We ran EAM (force field) on CuAl2-type Zr2Ni (uniaxial strain ∥ [100]: -3%) and found that its strain energy per atom is 2.248 meV/atom and its tension-positive uniaxial stress is -1.448 GPa.

We ran PET-OMat-S (machine-learned potential) on GaAlN2 (No. 156) ((0001)-plane biaxial strain: -3%) and found that its strain energy per atom is 28.70 meV/atom and its average in-plane stress (tensile positive) is -14.37 GPa.

When SiGe3 (No. 115) ((001)-plane biaxial strain: +1.2%) is calculated with LDA, the strain energy per atom is 2.829 meV/atom and the average in-plane stress (tensile positive) is 1.750 GPa.

When Ba2NbSnO6 (P4/mmm) (+0.75% biaxial strain in the (001) plane) is calculated with MACE-MPA-0 (machine-learned potential), the strain energy per atom is 1.272 meV/atom and the average in-plane stress (tensile positive) is 1.811 GPa.